Simulation summary

PtPdNi2Si2 (P4mm), uniaxially strained by -1.6% along [001] / PBEsol / phonon resistivity ρ_ph perpendicular to c at T = 300 K: 9.916 μΩ·cm / c-axis electron-phonon resistivity at 300 K: 12.22 μΩ·cm / electron-phonon coupling parameter: 0.120 / 300 K electron mean free path: 25.93 nm